Calculated properties

formula, space group, case, experiment, theory, remark, result
2H-GaAs, -, "(10-10) surface plane, 17.5 Å film", bulk GaAs (F-43m): band gap = 1.5 eV (0 K), PBE0@PBE, -, calculated minimum direct band gap 1.898 eV
beta-TiCl3, "P63/mcm, No. 193", "neutral point defect v(Ti), 24-atom cell", -, DFT (LDA), doubtful, M_tot per cell 0.000 Bohr magnetons
ordered Ga0.25Al0.75As0.25Sb0.75, "R3m, No. 160", "(11-20) surface plane, 10.8 Å film", -, DFT (LDA), doubtful: it includes the strain energy of another functional's geometry, surface energy σ 0.71 J m⁻²
Nb2SeS3Br4, "Cm, No. 8", -, -, optB88-vdW, -, calculated E_gap 1.18 eV